{"compound": "rock-salt PbSe", "space_group": "Fm-3m", "experiment": "band gap = 0.26 eV (rocksalt, direct)", "method": "MS2", "computed band gap [eV]": 0.4}
{"compound": "Ni3PtSi4", "space_group": "Cmc2_1", "system": "+0.8% axial strain in the [010] direction", "method": "GFN1-xTB (tight binding)", "remark": "doubtful: it relaxed to a cell whose proportions differ from the given one's by over 8%", "energy relative to the unstrained cell [meV/atom]": 0.285, "uniaxial stress, positive in tension [GPa]": 0.505}
{"compound": "GeSi3Ti4", "space_group": "P2/m", "method": "rSCAN", "density of states within about 0.2 eV of the Fermi level [states/eV per atom]": 0.493}
{"compound": "Si3Ge2Sn", "space_group": "Imm2", "method": "GW (G0W0 from PBE)", "computed smallest direct gap [eV]": 0.673}
{"compound": "cubic PbZrO3", "space_group": "Pm-3m", "experiment": "C11 = 180.3 GPa (cubic perovskite, single crystal, paraelectric phase, softened close to the antiferroelectric transition temperature, Brillouin light scattering), C44 = 62.6 GPa (cubic perovskite, single crystal, paraelectric phase, close to the antiferroelectric transition temperature, Brillouin light scattering)", "method": "PET-OMat-S (machine-learned potential)", "shear modulus (Hill average) [GPa]": 77.78, "Young's modulus (Hill average) [GPa]": 199.9, "elastic constant C11 [GPa]": 292.9, "elastic constant C12 [GPa]": 86.41, "elastic constant C44 [GPa]": 64.28}
{"compound": "Cd4TeS3", "space_group": "P-43m", "method": "PBEsol", "mean electron effective mass [m_e]": 0.08}
{"compound": "HfO8TiZr2", "space_group": "I-4", "system": "+3% axial strain in the [001] direction", "method": "PBEsol", "volume [Å³/atom]": 11}
{"compound": "GeO6Sr2V", "space_group": "P-3m1", "method": "SevenNet-l3i5 (machine-learned potential)", "lowest optical phonon at the zone centre (negative if imaginary) [cm⁻¹]": -101.1}